Simulation summary

Within DFT (PBEsol), tetragonal TiZnZr2 (P4/mmm) is found to have a volume of 18.8 Å³ per atom.
Within PET-OMat-S (machine-learned potential), tetragonal CaCdGe (P4/nmm) is found to have a volume of 24.4 Å³ per atom.
cubic AuIrV6 (Pm-3) was studied in r2SCAN meta-GGA, where its volume equals 13.8 Å³ per atom.
Within Tersoff (force field), SiGe7 (P-4m2) (-3% uniaxial strain along [110]) is found to have a volume of 22.0 Å³ per atom.